Simulation summary

## Na$_{8}$Cd (space group I4/mmm), (100)-oriented surface
r²SCAN+rVV10 results
work function: 2.70 eV

## TmTaB$_{4}$ (space group P6/mmm), (10-13)-oriented surface
DFT (r2SCAN) results
work function: 3.80 eV

## In5Te6 (space group C2/m), (001) surface
r²SCAN+rVV10 results
work function: 4.28 eV

## La3Rh7Pd2 (space group R-3m), (10-11) surface
DFT (r2SCAN) results
work function: 2.84 eV

## HoPt$_{4}$ (space group Imma), (121)-oriented surface
DFT (r2SCAN) results
work function: 4.63 eV

## Hf2NbAl (space group Cmcm), (041) surface
DFT (r2SCAN) results
work function: 3.88 eV

## WRh (space group Pmma), (100) surface
DFT (r2SCAN) results
work function: 4.82 eV

## Nb$_{2}$Pd (space group Fmmm), (010)-oriented surface
DFT (r2SCAN) results
work function: 4.19 eV

## Rh$_{4}$Cu (space group R-3m), (01-18)-oriented surface
DFT (r2SCAN) results
work function: 4.88 eV

## Mg$_{2}$MnGa$_{3}$ (space group Cmcm), (112)-oriented surface
DFT (r2SCAN) results
work function: 3.78 eV

## HfCuSi (space group Pnma), (001)-oriented surface
DFT (r2SCAN) results
work function: 4.56 eV

## MnFe$_{8}$ (space group R-3), (2-1-13)-oriented surface
DFT (r2SCAN) results
work function: 4.69 eV

## Sc$_{3}$Zn$_{2}$Al (space group Cmmm), (100)-oriented surface
r²SCAN+rVV10 results
work function: 3.99 eV

## BaPd3Sn2 (space group P6mm), (10-10) surface
DFT (r2SCAN) results
work function: 3.05 eV

## LiSc$_{4}$Se$_{5}$S (space group C2/m), (101)-oriented surface
DFT (r2SCAN) results
work function: 3.84 eV

## L12 ScGa$_{3}$ (space group Pm-3m), (110)-oriented surface
DFT (r2SCAN) results
work function: 4.14 eV